Computed values

Within r2SCAN, Sr2MgAg3Sn4 (#115) is found to have a wavelength (dip in reflectance) of 540 nm and a reflectance (dip in reflectance) of 42 %.